Calculated properties

Formula & Space group & Theory & Result \\
\hline
HfPtNiGa & F-43m & PBEsol+DMFT & largest screened d-shell local moment in the paramagnetic phase 0.116 μB; max. instantaneous d moment 0.994 μB; effective mass enhancement 1.212 \\
orthorhombic Cu$_{2}$MoTi & Imm2, no. 44 & BEEF-vdW & average volume per atom 14 Å³/atom \\